Simulation summary

At the DFT (PBEsol) level, a (11-20)-oriented surface of hexagonal ThAg2 (P6/mmm, No. 191) (thickness t = 7.2 Å) shows a calculated band gap of 0.00 eV. At the HSE06@PBE level, rhombohedral MgZnGe2O6 (R3, No. 146) shows a calculated band gap of 4.53 eV.